DFT results

FeIr in I41/amd by DFT-r2SCAN → bulk modulus 244 GPa
WReN2 in P63/mmc by DFT-r2SCAN → bulk modulus 385 GPa